DFT results

B₅PAs₃Sb (R3m) was studied in vdW-DF3-opt2, where its volume equals 14.3 Å³ per atom.